Calculated properties

[PET-MAD] o-ZrRuP, (210) surface: transition-state energy for splitting N2 by a learned potential, which relaxed the structures = 0.96 eV, adsorption energy of whole N2 by a learned potential, which relaxed the structures = -0.79 eV, energy of N2's fragments side by side by a learned potential, which relaxed the structures = 0.51 eV
[r²SCAN] perovskite CdSnO3: volume = 12 Å³ per atom
[r²SCAN+U] tetragonal Sr2NiO4 (I4/mmm): magnetic moment = 0.0 μB per atom
[r²SCAN] orthorhombic Mg2Si (Pnma): magnetic moment = 0.0 μB per atom
[r²SCAN] Cu: the Cu(111) surface with 1 Cl, 2 O and 1 H added, structure 870d89: energy from the start = -0.89 eV
[r²SCAN] ZrSi2-type LuGe2, (010) surface: surface energy = 1.4 J/m²
[PBEsol] Si: the Si(001) surface with 1 C, 1 O and 2 H added, structure ccb472: energy from the start = -0.44 eV
[r²SCAN] tetragonal AlSi5As8 (P-42m), (100) surface: surface energy = 0.6 J/m²
[r²SCAN+rVV10] LaAuO2 (R-3m): magnetic moment = 0.0 μB per atom
[HSE] Dy2CrGeO8 (I-4m2) (remark: 4f levels left out): computed least direct gap = 2.75 eV
[r²SCAN] Cs3Cu8Se6 (C2/m): magnetic moment = 0.0 μB per atom
[r²SCAN+rVV10] CsSmS2 (R-3m) (remark: 4f moments left out): magnetic moment = 0.0 μB per atom
[r²SCAN+rVV10] Li2CeN2 (P-3m1), (0001) surface: surface energy = 0.8 J/m²
[r²SCAN] tetragonal ThPoO (P4/nmm): volume = 26 Å³ per atom
[r²SCAN] tetragonal Li2BeSiTe4 (I-4), H_i: binding energy of one added H atom = -0.98 eV, volume that one added H atom takes up = 22.4 Å³, change of the cell's net moment with one H atom added = 1 μB
[HSE] cubic Th3ZrO8 (Pm-3m): computed band gap = 5.1 eV
[learned potential, on a structure that it relaxed and DFT didn't] tetragonal Pr2Ni3As4 (P-4m2), (111) surface: adsorption energy of C by a learned potential, which relaxed the structure = 2.93 eV, adsorption energy of CH3 by a learned potential, which relaxed the structure = 0.39 eV, adsorption energy of C less that of CH3 by a learned potential, which relaxed the structure = 2.53 eV
[rev-vdW-DF2] monoclinic BaTeI (C2/m): density = 5.52 g/cm³, energy above competing phases = 68 meV/atom
[r²SCAN] orthorhombic NaVO2(OH)2 (Fdd2): hole self-trapping energy = 0.70 eV, depth of the self-trapped hole's level = 2.26 eV
[r²SCAN+rVV10] NaYSi (Cmcm): largest atomic moment = 0.06 μB, magnetisation = 0.03 T, size of the spin polarisation at Fermi level = 2 %
[r²SCAN] monoclinic NiGeTe (P2_1/c): magnetic moment = 0.0 μB per atom
[r²SCAN] RuB2S3 (P6322): shear modulus = 96.3 GPa, Young's modulus = 239 GPa
[r²SCAN+rVV10] monoclinic AlSbO4 (P2/c): density = 5.93 g/cm³, cohesive energy = 5.37 eV/atom
[r²SCAN+rVV10, against HSE06's band edges] tetragonal Rb2TeBr6 (I4/m), interstitial H: defect's deepest level, from the nearer band edge = 0.99 eV, interstitial hydrogen's donor level below the conduction-band bottom = 0.99 eV, defect's acceptor level, above the valence-band top = 2.09 eV